B4InN3P2 in R3m, rhombohedral by r2SCAN => density 4.307 g/cm3, mean nearest-neighbour distance 1.746 angstrom, lattice parameter along the a axis 3.043 angstrom, lattice parameter c 37.78 angstrom, mean distance between the indium site and the 4 closest atoms 2.083 angstrom
InPSZn in R3m, rhombohedral by PBEsol => conduction-band effective mass 0.11 mₑ
intermetallic MgRuIrSn in F-43m, cubic by PBEsol => compression modulus 189 GPa
Cl4F2SnTl2 in C2/m, monoclinic, under biaxial strain of -2% in the (001) plane by vdW-DF-cx => directional harmonic mean hole mass ⟨1/mh*⟩⁻¹ 0.787 mₑ